Calculated properties

- orthorhombic ZrNbAl2 [Pnma, no. 62]: DFT (r2SCAN) ΔE_f -0.4 eV/atom
- monoclinic Rb2CaCd2S4 [C2/m, no. 12]: hybrid DFT (HSE06) calculated band gap E_g 2.8 eV
- trigonal LaMg2Bi2 [P-3m1, no. 164]: r2SCAN+rVV10 ρ × λ (worst axis) 163 ×10⁻¹⁶ Ω m²
- Cd3Te2Se [Cc]: r2SCAN+rVV10 bulk modulus K 46 GPa
- tetragonal TiMnRh2 [P4/mmm, no. 123]: DFT (r2SCAN) absorption cross section per particle volume (C_abs/V) for a small sphere immersed in water, 400 to 700 nm 9.1 μm²/μm³, absorption cross section per particle volume (C_abs/V) for a small sphere immersed in water, 700 to 1350 nm 3.8 μm²/μm³
- tetragonal Cu6NbVSe8 [P-42m, no. 111]: hybrid DFT (HSE06) bandgap calculated with spin–orbit coupling (SOC) 1.80 eV
- low-cristobalite AlPO4: DFT (r2SCAN) 44 component of the elastic stiffness tensor in Voigt notation 53.6 GPa, 55 component of the elastic stiffness tensor in Voigt notation 56.1 GPa, 66 component of the elastic stiffness tensor in Voigt notation 20.3 GPa
- orthorhombic CH6ClNO [Pbcm, no. 57]: r2SCAN+rVV10 mean atoms-in-molecules (AIM) charge on C 0.27 e, mean atoms-in-molecules (AIM) charge on H 0.31 e, mean atoms-in-molecules (AIM) charge on O -0.76 e, mean atoms-in-molecules (AIM) charge on N -0.63 e, mean atoms-in-molecules (AIM) charge on Cl -0.75 e
- orthorhombic NiAl [Pmmn, no. 59]: DFT (r2SCAN) plasma energy 5.45 eV, r.m.s. Fermi speed 5.46 ×10⁵ m/s, ρ_0 × λ 9.44 ×10⁻¹⁶ Ω m², plasma frequency along the direction where it is lowest 5.19 eV, largest principal plasma frequency 5.88 eV, resistivity–mean free path product along the best axis 8.45 ×10⁻¹⁶ Ω m²
- LaCu2Al4Si [P4/nmm]: DFT (r2SCAN) 11 component of the elastic stiffness tensor in Voigt notation 177 GPa, 12 component of the elastic stiffness tensor in Voigt notation 50.6 GPa, 13 component of the elastic stiffness tensor in Voigt notation 61.4 GPa, 33 component of the elastic stiffness tensor in Voigt notation 200 GPa, 44 component of the elastic stiffness tensor in Voigt notation 80.9 GPa, 66 component of the elastic stiffness tensor in Voigt notation 77.2 GPa
- orthorhombic Ag2BiAlSe4 [Pmn21, no. 31]: hybrid DFT (HSE06) calculated band gap E_g 1.5 eV
- orthorhombic FeCo7 [Immm, no. 71]: DFT (r2SCAN) per-atom electron population of the occupied Fe(3d) states 6.7, normalized first moment of the occupied Fe 3d projected density of states about E_F -3.40 eV, per-atom electron population of the occupied Co(3d) states 7.7, normalized first moment of the occupied Co 3d projected density of states about E_F -3.25 eV